DFT results

Within SevenNet-0 (machine-learned potential), the Cl_O defect in cubic BaSnO3 in Pm-3m (1 in every 24 substituted) (remark: doubtful) is found to have a substitution energy of 2.59 eV.